Computed values

| compound | case | theory | remark | peak electron-impact total ionization cross section (TICS) [Å²] | electron impact energy at maximum σ_ion [eV] |
|---|---|---|---|---|---|
| gaseous Ru(EtCp)Et(CO)2 | name: dicarbonyl(ethyl)(ethylcyclopentadienyl)ruthenium | binary-encounter-Bethe (BEB) theory on Hartree-Fock orbitals with an ωB97M-V threshold | not checked against measurements; Hartree-Fock's electronic state may differ from DFT's | 30.7 | 80 |